1. AlN, layered hexagonal, buckling suppressed by constraint, In dopant on 33.3% of cation sites, pinned to the wurtzite polymorph's (0001) surface mesh, biaxial in-plane strain of +3%, cation disorder from a single Al₃₂In₁₆N₄₈ SQS: HSE06 on r2SCAN+rVV10 geometries (remark: this method missed its lab check) calculated band gap (counting any defect levels) 2.76 eV
2. amorphous In-Ga-Zn-O (In:Ga:Zn = 2:1:2), In atom (bonded to 4 O; 2.44 Å from the defect) at interstitial H (charge +1; as a hydroxyl; nearest metals Ga at 2.4 Å, In at 2.4 Å, In at 2.7 Å, Zn at 2.8 Å and Zn at 3.0 Å): r²SCAN (remark: such values missed their lab check, which had only other elements; a learned potential made the glass) quadrupole coupling constant C_Q of ¹¹⁵In 312 MHz, EFG asymmetry parameter η 0.82
3. BaCu₂P₄ (Fddd), relaxed using the r2SCAN functional, a the shortest axis and c the longest: PBEsol + Boltzmann transport with a constant mean free path (remark: not checked against measurements) orbital magnetoresistance with the field perpendicular to the current (three-axis average, field × mean free path = 100 T nm) 2.0 %, orbital magnetoresistance with the field perpendicular to the current (three-axis average, field × mean free path = 1000 T nm) 78 %, orbital Δρ∥/ρ0 averaged over three axes at Bℓ = 100 T·nm 0.62 %, orbital Δρ∥/ρ0 averaged over three axes at Bℓ = 1000 T·nm 13 %
4. rutile magnesium fluoride, Zr-for-Mg substitution (ZrMg): HSE06 d_min(Zr–F), q = +2 2.00 angstrom, off-center displacement of Zr (charge state +2) 0.01 angstrom, d_min(Zr–F), q = +1 2.05 angstrom, off-center displacement of Zr (charge state +1) 0.01 angstrom, d_min(Zr–F), q = 0 2.15 angstrom, off-center displacement of Zr (charge state 0) 0.00 angstrom
5. the gas-phase reaction Ga(NMe2)3 + H2S → Ga(NMe2)2(SH) + HNMe2: transition-state theory on ωB97M-V//PBE0-D3(BJ) (remark: not checked against measurements; the reactants first form a complex; the barrier from the reactants' complex may be much higher) log10 k_eff (s⁻¹) per molecule at 100 Pa co-reactant pressure and 200 °C 2.0, log10 k_eff (s⁻¹) per molecule at 100 Pa co-reactant pressure and 300 °C 2.1, log10 k_eff (s⁻¹) per molecule at 100 Pa co-reactant pressure and 400 °C 2.1
6. wurtzite gallium nitride, N monovacancy (VN), charge 0, spin 1/2, about Cs symmetry, nucleus: Ga with 4 N at 1.94 to 1.95 Å, 5.57 Å from the atom with the most spin, mean of 4 alike: r2SCAN on HSE06 geometries (remark: the sign means little, as η is near 1) nuclear quadrupole coupling constant (NQCC) of gallium-69 -2.03 MHz
7. polar dissociation of an isolated SeOF₂ molecule to SeF₂⁺ and O⁻ by electron impact: CCSD(T)//ωB97X-D3(BJ) (remark: not checked against measurements) thermochemical threshold at 0 K 13.02 eV
8. 3R-molybdenum disulfide, Cr-for-Mo substitution (CrMo): HSE06 (remark: this method missed its lab check on levels) PL FWHM (300 K, hole capture, initial charge -1) 0.21 eV